| Crystal | Space group | Method | Result |
|---|---|---|---|
| C17H14O5S | P-1 | DFT-HSE06 | calculated band gap Eg 3.71 eV |
| Hf2Pd9Ga | P4/mmm | DFT-r2SCAN | ρλ along the worst axis 39.3 ×10⁻¹⁶ Ω m² |
| K2Se2O7 | C2/c | DFT-HSE06 | calculated band gap Eg 5.35 eV |
| Zr2Cu4GaAl | P-3m1 | DFT-r2SCAN | compression modulus 140 GPa |
| manganese(II) phosphate | P2_1/c | r2SCAN+U | electron effective mass for density of states calculations 0.51 mₑ; effective density of states in the conduction band at 300 K 9.1e+18 cm⁻³; splitting between the lowest CB and the next like-spin CB 0.89 eV; hole eff. mass 2.8 mₑ; hole density-of-states effective mass 3.2 mₑ; effective density of states in the valence band at 300 K 1.4e+20 cm⁻³ |
| Co5GaS8 | F-43m | DFT-r2SCAN | average atomic basin volume of cobalt from Bader analysis 10.0 Å³; average atomic basin volume of gallium from Bader analysis 12.8 Å³; average atomic basin volume of sulfur from Bader analysis 19.2 Å³ |
| AlB2-type TaB2 | P6/mmm | DFT-r2SCAN | interband part of Im ε(ω) at a photon energy of 3 eV 7.2; interband part of Im ε(ω) at a photon energy of 5 eV 9.6 |
| Fr2NbF6 | C2/m | DFT-r2SCAN | E above hull 0.0 meV per atom; crystal density 5.91 g/cm³; formation energy per atom including spin-orbit coupling -3.239 eV per atom |